## 4H-SiC in No. 186, C–C defect pair (C_Si–C_Si), 4H polytype, charge +1, spin 1/2, on the quasi-cubic site of Si and the quasi-cubic site of Si, about C1 symmetry, nucleus: C with 3 C at 1.52 to 1.53 Å, part of the defect, 2.73 Å from the atom with the most spin
PBEsol on HSE06 geometries results
isotropic ¹³C hyperfine coupling constant: 10.7 MHz
dipolar ¹³C hyperfine coupling constant T (A∥ = a_iso + 2T): -0.94 MHz
local spin population from Voronoi analysis: 0.003 electrons